{"formula": "H interstitial defect near the Al2O3–In0.5Ga0.5As(110) interface", "case": "6.0 Å into the amorphous Al2O3 from interface 2, the lower (110) face of In0.5Ga0.5As against Al2O3, bonded to 1 O at charge +1, bonded to 2 Al at charge -1", "xc": "TASK", "remark": "one site in one model; shallow levels aren't counted; includes a wider rearrangement of the stack; its depth differs with its charge", "thermodynamically stable charge state for EF at the In0.5Ga0.5As valence band maximum [e]": 1, "equilibrium charge state with EF at the conduction band edge of In0.5Ga0.5As [e]": -1}